Simulation summary

Indium-site cadmium in tetragonal silver indium disulfide (1 of 8 replaced) was studied in vdW-DF3-opt1 (remark: doubtful: it includes the strain energy of another functional's geometry), where its substitutional energy equals 0.89 eV.
Within PBEsol, the neutral fluorine vacancy in cubic perovskite CsVF3 (cell size N_atoms = 40) is found to have a cell spin magnetic moment of 1 μB and a largest local spin magnetic moment μ_spin of 2.547 μB.
Within r2SCAN+rVV10, the (110) surface of MoPd2 (Cmcm) (8.3 Å film) is found to have a work function φ of 4.21 eV.
Within r²SCAN, zinc-site cadmium in LiNbO3-type zinc metagermanate (1 of 8 replaced) is found to have a substitutional energy of 1.13 eV.